Computed values

With rev-vdW-DF2, we obtain for the reaction Ru(C6H6)(chd)* → Ru(cyclo[CH2CHCHCHCHCH])(C6H6)* + H* on Ru(0001) (chd: 1,3-cyclohexadiene) (remark: this method puts whole depositions too far uphill) a ΔE$_{rxn}$ (species adsorbed separately) of -2.54 eV.
Calculations on C$_{6}$H$_{6}$* → cyclo[CCHCHCHCHCH]* + H* on the Mo(110) surface with optB88-vdW//rev-vdW-DF2 (remark: not checked against measurements) yield a ΔE$_{rxn}$ (species adsorbed separately) of 0.21 eV.